formula & space group & case & functional & remark & result \\
\hline
Ir$_{5}$Co$_{4}$ & #139 & (110) surface, 11.0 Å film & r2SCAN+rVV10 & not the ground state & D(E) averaged from about 0.2 eV below to about 0.2 eV above E$_{F}$ 1.134 states/eV per atom; degree of spin polarisation around E$_{F}$ -18.52 %; maximum atom-resolved spin moment 2.162 Bohr magnetons \\
Ti5Ru3 & P4/mmm & (110) surface, 8.6 Å film & DFT-PBEsol & - & D(E) averaged from about 0.2 eV below to about 0.2 eV above E$_{F}$ 0.741 states/eV per atom \\
Cr$_{8}$Rh & #139 & (101) surface, 8.1 Å film & DFT-HSE06 & - & D(E) averaged from about 0.2 eV below to about 0.2 eV above E$_{F}$ 0.613 states/eV per atom \\
MgMnP & #129 & (100) surface, 5.6 Å film & HSEsol & - & D(E) averaged from about 0.2 eV below to about 0.2 eV above E$_{F}$ 0.137 states/eV per atom; degree of spin polarisation around E$_{F}$ 55.45 %; maximum atom-resolved spin moment 4.024 Bohr magnetons \\
MoRh & #123 & (110) surface, 7.7 Å film & DFT-HSE06 & - & D(E) averaged from about 0.2 eV below to about 0.2 eV above E$_{F}$ 0.875 states/eV per atom \\
TiSi & #65 & (010) surface, 6.2 Å film & r2SCAN+rVV10 & - & D(E) averaged from about 0.2 eV below to about 0.2 eV above E$_{F}$ 0.699 states/eV per atom \\
RbCuFCl2 & I4/mcm & (100) surface, 7.3 Å film & r2SCAN+D4 & doubtful: the k-mesh, or the interpolation on it, may be too coarse & D(E) averaged from about 0.2 eV below to about 0.2 eV above E$_{F}$ 0.215 states/eV per atom \\
Ni$_{3}$Sn$_{2}$Sb & #63 & (110) surface, 5.9 Å film & BEEF-vdW & - & D(E) averaged from about 0.2 eV below to about 0.2 eV above E$_{F}$ 0.601 states/eV per atom \\
Ag$_{8}$Al & #139 & - & SG4 & - & D(E) averaged from about 0.2 eV below to about 0.2 eV above E$_{F}$ 0.282 states/eV per atom \\
ZrNiGe & #186 & (11$\bar{2}$0) surface, 8.1 Å film & DFT-HSE06 & - & D(E) averaged from about 0.2 eV below to about 0.2 eV above E$_{F}$ 0.272 states/eV per atom \\
YPtZnAl$_{2}$ & #107 & (100) surface, 10.2 Å film & DFT-PBEsol & - & D(E) averaged from about 0.2 eV below to about 0.2 eV above E$_{F}$ 0.671 states/eV per atom \\
Pt$_{4}$Sn & #87 & (110) surface, 8.9 Å film & DFT-HSE06 & - & D(E) averaged from about 0.2 eV below to about 0.2 eV above E$_{F}$ 0.501 states/eV per atom \\